{"formula": "Fd-3m Fe3O4(100)/Fm-3m CrN(100) interface", "xc": "r2SCAN+rVV10", "remark": "this method failed a lab check: work of separation", "work of separation [J m-2]": 2.88}
{"formula": "R32 Ni3S2(10-11)/Pm-3m Ti3InN(100) interface, coincidence cell 3", "xc": "r2SCAN+rVV10", "work of separation [J m-2]": 2.84, "shortest interatomic distance across the interface [Å]": 1.92, "V_CPD [eV]": 1.03}
{"formula": "Fm-3m Ag(111) on R-3m SnSb2Te4(0001)", "xc": "r2SCAN+rVV10", "remark": "this method failed a lab check: work of separation", "work of separation [J m-2]": 0.814}
{"formula": "Fm-3m InTe(111)/P6_3/mmc BaAgP(11-20) interface, coincidence cell 3", "xc": "r2SCAN+rVV10", "remark": "this method failed a lab check: work of separation", "work of separation [J m-2]": 1.15}
{"formula": "I41/amd Sn(101) on Imma MgB7(011)", "xc": "r2SCAN+rVV10", "remark": "this method failed a lab check: work of separation", "work of separation [J m-2]": 1.94}
{"formula": "Pm-3m Sr3SnO(110)/Im-3m Cs(110) interface", "xc": "r2SCAN+rVV10", "work of separation [J m-2]": 0.273, "shortest interatomic distance across the interface [Å]": 4.21, "V_CPD [eV]": -0.232}
{"formula": "P4_2/mnm MgTa2O6(101)/R-3m B(01-12) interface, coincidence cell 2", "xc": "r2SCAN+rVV10", "work of separation [J m-2]": 2.10, "shortest interatomic distance across the interface [Å]": 1.43, "interface dipole Δ [eV]": -1.52}
{"formula": "P4_2/nmc ZrO2(001)/P-1 HfZrO4(001) [baddeleyite (001)] interface", "xc": "r2SCAN+rVV10", "work of separation [J m-2]": 3.51, "shortest interatomic distance across the interface [Å]": 2.13, "interface dipole Δ [eV]": -0.113}
{"formula": "F-43m ErNiSb(110)/P3_121 Te(10-10) interface", "xc": "r2SCAN+rVV10", "work of separation [J m-2]": 1.35, "shortest interatomic distance across the interface [Å]": 2.44, "interface dipole Δ [eV]": -0.491}
{"formula": "Fm-3m LaSb(100) on Pm-3m SrTiO3(110)", "xc": "r2SCAN+rVV10", "remark": "this method failed a lab check: work of separation", "work of separation [J m-2]": 0.950}
{"formula": "Ta-terminated Ta2N(0001) (ε-Fe2N structure)–In(101) interface", "xc": "r2SCAN+rVV10", "work of separation [J m-2]": 3.04, "adhesion energy Wad (capped at twice the metal's surface energy) [J m-2]": 1.03, "equilibrium contact angle [degrees]": 0, "interface distance d_int [Å]": 2.39}
{"formula": "I4_1/amd YSi2(103)/P6_3/mmc Ti(10-10) interface", "xc": "r2SCAN+rVV10", "work of separation [J m-2]": 3.41, "shortest interatomic distance across the interface [Å]": 2.48, "V_CPD [eV]": 0.327}
{"formula": "P6_3/mmc InGaO3(0001)/I4_1/amd YPO4(110) interface, coincidence cell 2", "xc": "r2SCAN+rVV10", "work of separation [J m-2]": 1.22, "shortest interatomic distance across the interface [Å]": 1.90, "interface dipole Δ [eV]": -0.135}
{"formula": "Pbam PbZrO3(100)/Fm-3m BaO(100) interface", "xc": "r2SCAN+rVV10", "work of separation [J m-2]": 0.886, "shortest interatomic distance across the interface [Å]": 2.01, "interface dipole Δ [eV]": 1.44}
{"formula": "Immm Ti3B4(001)/Fm-3m Rh(110) interface", "xc": "r2SCAN+rVV10", "work of separation [J m-2]": 5.19, "shortest interatomic distance across the interface [Å]": 2.19, "V_CPD [eV]": -0.836}
{"formula": "Sc2Si2O7(111) (thortveitite structure)–Cd(0001) interface", "xc": "r2SCAN+rVV10", "remark": "this method failed a lab check: a work of adhesion's change between two substrates", "work of separation [J m-2]": 0.490, "adhesion energy Wad (capped at twice the metal's surface energy) [J m-2]": 0.493, "equilibrium contact angle [degrees]": 85.8}
{"formula": "Amm2 BaTiO3(010) on Pm-3m CsCl(110)", "xc": "r2SCAN+rVV10", "work of separation [J m-2]": 0.786, "shortest interatomic distance across the interface [Å]": 2.92, "interface dipole Δ [eV]": 1.32}
{"formula": "Pm-3m LiTl(110)/Fm-3m Cu(100) interface, coincidence cell 4", "xc": "r2SCAN+rVV10", "work of separation [J m-2]": 2.09, "shortest interatomic distance across the interface [Å]": 2.60, "V_CPD [eV]": -0.992}
{"formula": "P6_3/mmc Mo2GaC(0001)/Pm-3m BaMoO3(100) interface", "xc": "r2SCAN+rVV10", "work of separation [J m-2]": 3.21, "shortest interatomic distance across the interface [Å]": 2.08, "V_CPD [eV]": 1.51}
{"formula": "Cmcm ScGe2(001)/Fm-3m Cu(100) interface, coincidence cell 2", "xc": "r2SCAN+rVV10", "work of separation [J m-2]": 2.53, "shortest interatomic distance across the interface [Å]": 2.32, "V_CPD [eV]": -0.531}
{"formula": "P4/mcc TaTe4(100)/R-3m SrCN2(01-12) interface", "xc": "r2SCAN+rVV10", "remark": "this method failed a lab check: work of separation", "work of separation [J m-2]": 0.324}
{"formula": "R-3m KNdTe2(0001)/R-3m Tl2O(0001) interface", "xc": "r2SCAN+rVV10", "work of separation [J m-2]": 0.231, "shortest interatomic distance across the interface [Å]": 3.45, "interface dipole Δ [eV]": -1.53}
{"formula": "P4_2/mbc PdSe(001)/F-43m InP(100) interface", "xc": "r2SCAN+rVV10", "work of separation [J m-2]": 1.31, "shortest interatomic distance across the interface [Å]": 2.25, "interface dipole Δ [eV]": 0.776}
{"formula": "Pbca PdSe2(001)/F-43m GaAs(110) interface", "xc": "r2SCAN+rVV10", "work of separation [J m-2]": 0.355, "shortest interatomic distance across the interface [Å]": 2.88, "interface dipole Δ [eV]": -0.189}